{"formula": "NaCaTiTaO₆", "sg": "No. 4", "case": "wavelength: 365", "xc": "HSE06", "refractive index at 365 nm on HSE06's bands": 2.26, "birefringence at 365 nm on HSE06's bands": 0.031}